Relaxed structures from a DFT study of the recoil ejection of Hf from the surface of initially bare amorphous HfO2, then modified (added HCl: 2.5 per nm²)

They can include metastable forms, forms that only their symmetry keeps from distorting, and reference structures, such as a clean host or a free molecule. Many lattices were held, and may come from another functional. Learned potentials proposed many of the starting structures, and made any amorphous part.

A slab (3 Cl, 9 H, 28 Hf and 59 O atoms), relaxed in r2SCAN with the first 49 atoms held:
99
Lattice="11.0452 0 0 -0.3012 10.8186 0 0 0 25.5" pbc="T T F"
H 3.936 6.808 2
O 4.147 7.473 2.655
H 0.503 1.544 3.021
H 2.618 3.776 3.006
O 1.034 0.885 3.479
O 1.971 3.436 3.627
H 6.892 8.544 3.691
O 1.544 9.102 3.869
O 9.528 8.735 4.066
Hf 3.057 7.979 4.209
H 4.377 10.627 4.22
O 2.018 6.307 4.3
O 4.565 9.685 4.311
O 6.901 8.257 4.61
Hf -0.088 9.996 4.558
O 10.165 4.413 4.75
Hf 2.333 1.742 4.914
O 4.261 1.958 4.916
Hf 1.026 4.792 4.981
H 6.879 6.044 4.958
O 9.872 0.572 5.287
O 6.962 5.309 5.578
O 7.571 2.533 5.751
Hf 8.725 8.243 5.782
O 1.72 0.124 5.932
Hf 5.617 9.168 6.042
O 1.548 3.061 6.129
Hf 8.717 4.309 6.109
O 3.958 7.954 6.117
Hf 5.618 2.347 6.356
O 9.403 6.454 6.389
O 10.53 9.066 6.431
O 5.564 0.263 6.567
Hf 8.797 1.012 6.78
O 7.66 9.826 6.836
O 0.983 5.385 6.872
O 5.046 4.194 6.951
O 6.887 7.56 6.973
O 9.74 2.813 7.215
Hf 6.206 5.764 7.69
O 1.466 8.172 7.661
Hf 0.733 10.249 7.7
Hf -0.152 6.857 7.828
Hf 0.517 3.438 7.92
O 7.726 4.499 7.956
O 4.279 2.079 8.061
O 6.846 1.814 8.203
Hf 3.387 7.977 8.179
O 5.192 9.052 8.168
O 9.957 0.154 8.23
O 0.961 1.469 8.336
O 4.217 6.119 8.329
O 2.77 10.14 8.541
O 10.327 5.039 8.615
Hf 5.244 0.322 8.66
Hf 4.045 3.973 8.832
O 9.411 8.066 8.847
Hf 7.389 8.724 8.765
O 2.104 3.854 9.123
O 6.779 6.862 9.389
Hf 7.443 3.103 9.628
O 6.72 10.426 9.583
O 0.427 9.873 9.713
O 5.75 4.35 9.939
O 0.474 6.811 9.916
Hf 10.737 1.029 9.954
O 8.826 1.74 10.183
O -0.043 3.117 10.205
O 3.03 8.105 10.242
O 4.352 0.193 10.466
Hf 10.358 5.102 10.596
O 8.375 4.682 10.715
Hf 2.24 10.052 10.698
O 3.318 5.315 10.799
Hf 10.176 8.578 10.777
O 6.435 1.81 10.915
O 3.903 2.868 10.851
O 7.922 8.618 10.939
O 1.538 1.182 11.031
Hf 1.871 3.202 11.089
Hf 7.607 6.57 11.158
Hf 7.895 0.27 11.313
O 9.576 10.476 11.288
Hf 1.97 6.798 11.37
O 9.596 6.766 11.631
O 0.938 4.954 11.779
O 0.999 8.57 11.836
Hf 4.825 4.704 11.904
Hf 4.768 1.37 12.02
O 6.19 6.007 12.324
O 3.078 10.64 12.634
O 5.912 10.708 12.571
H 5.584 9.864 12.904
O 5.587 3.117 13.032
H 6.549 3.005 13.198
Cl 8.52 1.738 13.283
H 2.475 10.689 13.386
Cl 2.751 2.899 13.461
Cl 3.374 6.467 13.463
